| Crystal | System | Method | Remark | Maximum energy climb along the path through desorption, from any state to a later one [eV] |
|---|---|---|---|---|
| fluorinated β-Ga2O3 (010) surface with an F coverage of 11.6 nm⁻² | ligand transfer F* + AlCl(CH3)2 → Cl* + AlF(CH3)2, which hands Cl to a top Ga atom (originally bonded to 3 F and 2 O; already with 1 Cl in place of as many F), cell area 1.37 nm² | HSE06-D3(BJ)//r2SCAN+rVV10 | r2SCAN+rVV10 missed its lab check on barriers; a higher saddle may lie on the way; other bonds change too; the ligand ends on another atom; the surface is metastable, as it has a lower form | 1.45 |